DFT results

CoGe₂NaO₆ [P-31m] was studied in HSE06 hybrid DFT, where its computed least direct gap equals 5.12 eV.

Within HSE06 hybrid DFT, InSb₂Se₄Te₂Tl₃ [C2/m] is found to have a computed least direct gap of 1.09 eV.